First-principles data

PBEsol on HSE06 geometries gives the point defect B_Si in 4H-SiC (4H polytype, charge 0, spin 1/2, on the hexagonal site of Si, about Cs symmetry, nucleus: Si with 4 C at 1.86 to 1.89 Å, 1.86 Å from the atom with the most spin) (remark: the isotropic part lacks core polarization) an isotropic ²⁹Si hyperfine coupling a of 16.8 MHz and an axial ²⁹Si hyperfine coupling b (A∥ = a + 2b) of 0.10 MHz.
harmonic transition-state theory on r2SCAN+rVV10//rev-vdW-DF2 gives the elementary reaction TiBr4* → TiBr3* + Br* on the Si-terminated (111) surface of C54-phase TiSi2 at a preadsorbed Cl coverage of 10.3 nm⁻² (slab cell with a surface area of 1.36 nm²) (remark: the same calculation in rev-vdW-DF2 missed its lab check on clean surfaces' barriers; the layer has a lower arrangement that the search missed; the saddle has no imaginary mode on a rigid slab; the surface itself rearranges; counts from the reactant's rearranged layer; the top may be too high, as its layer is in a higher form than the reactant's; may include a further rebuilding of the surface; may be too fast, as any rise to the separated fragments isn't counted) a log10 of the reaction probability per collision from the gas (300 °C, if the layer doesn't block it) of -10.8.
ωB97M(2)//PBE0-D3(BJ) predicts that the gas-phase reaction BBr3 + H2S → BBr2(SH) + HBr (remark: not checked against measurements) has a reaction enthalpy at 298 K of -5.9 kJ/mol.
DLPNO-CCSD(T)/CBS//B3LYP-D4 plus ωB97M-V/SMD solvation predicts that the aqueous cleavage of the Si-O bond of Si(OH)2(O⁻)-OSiH3 (a cluster model of SiO2 in an alkali) by water (pure water, 3 explicit water molecules added, via the associative pathway) (remark: this method missed its lab check; the change with temperature is unreliable) has a log10 of the Eyring rate per bond in s⁻¹ (80 °C, in pure water) of 4.5 and a log10 of the Eyring rate per bond in s⁻¹ (160 °C, in pure water) of 5.0.
HSE06 on r2SCAN geometries predicts that an O atom (bonded to 2 Ga and 1 Zn; 3.03 Å from the defect) at interstitial H (charge -1; as H on metal; nearest metals Zn at 1.7 Å, Zn at 1.8 Å, Zn at 1.9 Å, Ga at 3.1 Å and Ga at 3.5 Å) in Ga-Zn-O in the amorphous phase (Ga:Zn at. ratio 2:1) (remark: such values missed their lab check; a learned potential made the glass; usually not the lowest form at this charge; includes a lasting rearrangement of the glass) has a quadrupole coupling C_Q of ¹⁷O of 6.32 MHz.
GGA-PBEsol gives Sb-doped, O-deficient tetragonal HfO2 (P42/nmc) with Sb on 18.8% of cation sites and compensating vacancies on 4.69% of O sites (fully relaxed, single Hf26Sb6O61 SQS) (remark: not checked against measurements; the tetragonal cell is distorted, and is tetragonal only on average) a shortest edge of the pseudocubic cell of 5.111 Å, a middle edge of the pseudocubic cell of 5.117 Å and a longest edge of the pseudocubic cell of 5.201 Å.
r²SCAN gives an O atom (bonded to 2 In and 1 Ga; 3.50 Å from the defect) at interstitial H (charge +1; as a hydroxyl; nearest metals Ga at 2.4 Å, Ga at 2.6 Å, Zn at 2.6 Å, Zn at 2.9 Å and Ga at 3.0 Å) in underdense amorphous InGaZnO4 of density 5.53 g/cm³ (remark: not checked against measurements; a learned potential made the glass; without the cell's charged background, about 0.2 eV higher per unit of positive charge; with the core hole its sign may differ) an initial-state O 1s binding-energy shift (relative to its element's mean in the defect-free film) of 0.58 eV and an initial-state O 1s binding-energy shift (relative to the same atom without the defect) of 0.07 eV.
RPBE//rev-vdW-DF2 gives the reaction Al(CH3O)I* → Al(CH3O)* + I* on Al-terminated Al3Ta(110) (remark: the surface itself rearranges) an activation barrier from the adsorbed reactant of 0.86 eV.
PBEsol + defect scattering theory predicts that Ta on Si's site in Ta2Si in I4/mcm (remark: not checked against measurements; spin-orbit coupling would change it) has a residual resistivity in the dilute limit (averaged over directions) of 69.3 μΩ cm per at.%.
PBE0-D3(BJ)//ωB97X-D3(BJ) predicts that the gas-phase dissociative ionization e⁻ + GeEt3 → GeEt2⁺ + C2H5 + 2 e⁻ (remark: not checked against measurements) has a thermochemical threshold energy at 0 K of 9.39 eV.
rev-vdW-DF2//r2SCAN+rVV10 predicts that the reaction HCl(g) → HCl(surface, split or whole) on hydroxylated wurtzite ZnO(0001) with 5.6 bridging OH per nm², after adsorbing 7.4 HCl per nm² (1.08 nm² slab cell) (remark: not checked against measurements; a rebuilt layer, which a real surface needn't reach; the polar slab has an unscreened field) has a mean reaction energy (from zero up to this coverage) of -1.46 eV and a mean reaction energy (from 5.6 per nm² up to this coverage) of -0.29 eV.
r²SCAN gives an O atom (bonded to 4 Zn; 3.32 Å from the defect) at interstitial H (charge -1; as H on metal; nearest metals Zn at 1.7 Å, Zn at 1.7 Å, Zn at 2.5 Å, Zn at 2.7 Å and Zn at 2.8 Å) in In-Zn-O in the amorphous phase (In:Zn at. ratio 1:3) (remark: such values missed their lab check; a learned potential made the glass; usually not the lowest form at this charge) a quadrupole coupling C_Q of ¹⁷O of 1.79 MHz and a field-gradient asymmetry η of 0.88.